Q: What does PBEsol give for Fe5Ni7 (space group C2/m)?
A: The lattice constant a is 10.50 Å, the lattice constant b is 3.473 Å, the lattice constant c is 7.072 Å, the density is 8.885 g/cm³, the mean distance to the nearest neighbour is 2.446 Å and the β of the conventional cell is 90.62 °.

Q: What does r²SCAN give for In incorporated on the Ga sublattice (InGa) in Ga2P4Sr3 (space group #15) (site fraction 1/8)?
A: The lattice constant a is 13.24 Å, the lattice constant b is 10.27 Å, the lattice constant c is 6.690 Å, the mean distance from the doped site to its 4 nearest neighbours is 2.558 Å and the change in volume per atom is 1.214 %.

Task: estimate the r²SCAN+D3(BJ) result for SbSe2 (space group #164).
Answer: lattice constant a 3.846 Å, lattice constant c 6.169 Å, density 5.878 g/cm³, mean distance to the nearest neighbour 2.774 Å and mean spacing of the layers 6.169 Å

Q: What does r²SCAN give for Si7Zr10 (space group #162)?
A: The lattice constant a is 8.101 Å and the lattice constant c is 5.666 Å.

Q: What does r²SCAN give for Ag2BaIn2Mg (space group #12)?
A: The lattice constant a is 8.262 Å, the lattice constant b is 4.770 Å and the lattice constant c is 8.112 Å.

Task: estimate the r²SCAN result for Lu incorporated on the Te sublattice (LuTe) in β-O3Te (12.5% Lu doping).
Answer: lattice constant a 4.970 Å, lattice constant c 13.39 Å, mean distance from the doped site to its 6 nearest neighbours 2.132 Å and change in volume per atom 3.474 %

Q: What does r²SCAN give for As incorporated on the Se sublattice (AsSe) in CdGa4Sb4Se (space group #8) (site fraction 1/4)?
A: The lattice constant a is 7.525 Å, the lattice constant b is 4.317 Å, the lattice constant c is 17.90 Å, the mean distance from the doped site to its 4 nearest neighbours is 2.530 Å and the change in volume per atom is -0.240 %.

Task: estimate the r²SCAN result for AgIn2Sn2 (space group I4mm).
Answer: lattice constant a 3.237 Å and lattice constant c 23.49 Å

Q: What does PBEsol give for Pt substituting for Ir in UIr2Ge2 (space group I4/mmm) (1 in 10) (remark: not the ground state)?
A: The lattice constant a is 4.053 Å, the lattice constant c is 10.40 Å, the mean distance from the doped site to its 4 nearest neighbours is 2.491 Å and the change in volume per atom is 0.179 %.

Q: What does r²SCAN give for Ge incorporated on the As sublattice (GeAs) (site 3 of 6) in Al3As6B2Ga (space group #156) (site fraction 1/24)?
A: The lattice constant a is 3.804 Å, the lattice constant c is 18.95 Å, the mean distance from the doped site to its 4 nearest neighbours is 2.410 Å and the change in volume per atom is -0.010 %.

Task: estimate the r²SCAN result for Sn incorporated on the Ga sublattice (SnGa) (site 2 of 2) in Ga2MnO4 (space group #82) (site fraction 1/10).
Answer: lattice constant a 4.713 Å, lattice constant c 8.694 Å, mean distance from the doped site to its 4 nearest neighbours 2.021 Å and change in volume per atom 2.262 %

Task: estimate the r²SCAN result for CrMnV2 (space group #225).
Answer: lattice constant a 5.749 Å

Task: estimate the PBEsol result for P incorporated on the S sublattice (PS) (site 2 of 2) in Cr2GeMnS6 (space group #146) (site fraction 1/18).
Answer: lattice constant a 5.962 Å, lattice constant c 15.87 Å, mean distance from the doped site to its 4 nearest neighbours 2.337 Å and change in volume per atom 0.540 %

Q: What does PBEsol give for Cu incorporated on the Pd sublattice (CuPd) in Mg5PdZn2 (space group #69) (site fraction 1/4) (remark: doubtful: the k-mesh, or the interpolation on it, may be too coarse)?
A: The lattice constant a is 9.679 Å, the lattice constant b is 9.785 Å and the lattice constant c is 12.51 Å.

Task: estimate the r²SCAN result for C incorporated on the N sublattice (C_N) (site 2 of 7) in N7Ti4VZr2 (space group #44) (7.14% C doping).
Answer: lattice constant a 3.064 Å, lattice constant b 4.360 Å, lattice constant c 21.45 Å, mean distance from the doped site to its 6 nearest neighbours 2.161 Å and change in volume per atom 0.555 %

Q: What does PBEsol give for MnGaGe (space group P4/nmm)?
A: The lattice constant a is 3.878 Å and the lattice constant c is 5.754 Å.
In experiments on it, a = 3.963, c = 5.895 Å (Cu2Sb type).